Formula & Case & Functional & Remark & Vertical level above valence band of amorphous La2O3 (charge -1 to -2) [eV] & Relaxation energy after the vertical transition (charge -1 to -2) [eV] & Vertical level above valence band of amorphous La2O3 (charge -2 to -1) [eV] & Relaxation energy after the vertical transition (charge -2 to -1) [eV] & Mass-weighted displacement ΔQ between the charge states (-1/-2) [amu^½ Å] \\
\hline
interstitial O near the interface of amorphous La2O3 on amorphous SiO2 & 3.3 Å into the amorphous La2O3 from interface 1, bonded to 3 La + 1 O at charge 0, bonded to 4 La at charge -2 & HSE06 & one site in one model; a metastable level; the defect moves or rebonds away from this site; not converged with the cell's size; this method missed its lab check; includes rebonding & 2.94 & 1.74 & -0.08 & 1.28 & 7.0 \\